Cr on F-terminated diamond(001)
functional: r2SCAN with HSE06 band edges
remark: this method failed its lab check
n-type Schottky barrier height: 1.44 eV
p-type Schottky barrier height: 3.86 eV